We ran r²SCAN+D3(BJ)-ATM+SOC on rock-salt gallium(III) nitride [Fm-3m, No. 225] and found that its theoretical maximum bandgap in the neighbourhood of the Fermi energy is 1.213 eV and its theoretical E_gap (HOMO-LUMO) is 1.213 eV. Measurements on GaN (P63mc) find a band gap of 3.3 eV (0 K, direct). We ran HISS on orthorhombic YPd2Ga(001) [Pnma, No. 62] (8.3 Å thick) and found that its electron work function is 3.74 eV. When trigonal Ni9Hf4Ti5 [P31m, No. 157] is calculated with OFR2, the D(E) averaged from about 0.4 eV below to about 0.4 eV above EF is 0.847 states/eV per atom, the spin polarization near the Fermi level is 16.14 % and the largest single-site spin moment (m_max) is 0.408 μB. When rhombohedral Ga7P2As3Sb2 [R3m, No. 160] is calculated with HSE, the formation enthalpy is -0.37 eV/atom. We ran PBEsol+D3(BJ) on hexagonal UPdSn(10-10) [P6_3/mmc, No. 194] (8.5 Å thick) and found that its magnetic moment is 0.90 μB/atom. We ran r²SCAN+D3(BJ) on monoclinic AlGa3S6 [Cm, No. 8] (remark: doubtful: it includes the strain energy of another functional's geometry) and found that its mixing energy relative to Ga2S3 and Al2S3 in the I41md structure is 1.663 meV/atom. We ran WC on the (100) surface of Zn3Sb2 [P-1] (12.7 Å film) (remark: doubtful: it includes the strain energy of another functional's geometry) and found that its surface energy per unit area is 0.37 J/m2. When cubic Hg3PbTe4 [Pm-3m, No. 221] is calculated with DFT-LDA (remark: doubtful: the cell and its end members may not have kept one structure), the mixing energy relative to PbTe and HgTe in the Fm-3m structure is 55.50 meV/atom.